Simulation summary

Compound, Space group, Case, Functional, Remark, Result, observed
NbN, I4₁md, "(001) plane strained biaxially by -2.25%, remaining dimensions unchanged", r2SCAN meta-GGA, without LO-TO splitting, ω_max(Γ) 612 cm^-1, -
Zr2Mo2C3Si, P63mc, -1% uniaxial strain along [0001], GGA-PBEsol, -, "density of states within about 0.4 eV of the Fermi energy 0.364 states/eV per atom; strain energy Es 1.135 meV atom⁻¹; σ (uniaxial, tension positive) -2.843 GPa", -
ordered Hf₀.₅Ti₀.₅O₂, P4̄m2, at a pressure of 9 GPa, r2SCAN meta-GGA, doubtful, reciprocal of the direction-averaged inverse hole effective mass 1.160 m_0, -
Li2MnO2, Immm, -, HSEsol, "not the ground state; doubtful: the run may have ended in a false, metastable or unconverged electronic or spin state", maximum atom-resolved spin moment 2.609 Bohr magnetons, -
ordered Ge₀.₂₅Si₀.₇₅O₂, C2/m, +1% (100) biaxial strain, HSE06@PBE, -, calculated band-gap energy 5.71 eV, -
MgHg2Te3, I-4m2, -2.4% uniaxial strain along [110], GGA-PBEsol, -, "strain energy Es 1.322 meV atom⁻¹; σ (uniaxial, tension positive) -0.499 GPa", -
ordered Cs₀.₅Rb₀.₅AgF₃, P4/mmm, "P4/mmm ordered phase, 67% dissimilar pairs", DFT-LDA, doubtful, E − E(I422 ordering) -1.996 meV atom⁻¹, -
TiWO₄, Cmmm, -, MACE-MPA-0 (machine-learned potential), doubtful: it relaxed to a cell whose proportions differ from the given one's by over 8%; without LO-TO splitting, ω_max(Γ) 666 cm^-1, -
ZrGeSi₂O₈, C2/m, -, GGA-PBEsol, -, static εr 30.7, -
NbSe₂, -, "freestanding sheet, biaxial strain ε∥ = -1.5%", GFN1-xTB (tight binding), -, "density of states within about 0.2 eV of the Fermi energy 1.643 states/eV per atom; strain energy Es 2.152 meV atom⁻¹; average in-plane stress σ2D (+ tensile, − compressive) -0.605 N/m", -
cubic ZrN, -, -2.4% [110] uniaxial strain, optB88-vdW, -, "density of states within about 0.2 eV of the Fermi energy 0.332 states/eV per atom; average Fermi velocity 9.935 10⁵ m/s; strain energy Es 7.026 meV atom⁻¹; σ (uniaxial, tension positive) -7.922 GPa", -
Ni₄WNb₃Si₄, Pm, -, DFT-LDA, -, V/N 12.8 Å^3/atom, -
ordered Hf₀.₅Zr₀.₅O₂, Pc, -, r2SCAN meta-GGA, -, reciprocal of the direction-averaged inverse hole effective mass 1.910 m_0, -
ordered Ta₀.₅Nb₀.₅N, Imm2, -, r2SCAN meta-GGA, without LO-TO splitting, ω_max(Γ) 596 cm^-1, -
spinel Ti₂MnO₄, -, -, GGA-PBEsol, -, net spin moment 0.53 μ_B/atom, -
TiO₂, Pnma, -, GGA-PBEsol, -, calculated minimum direct band gap 3.282 eV, "TiO2 (anatase, I41/amd): smallest direct gap 3.5 eV"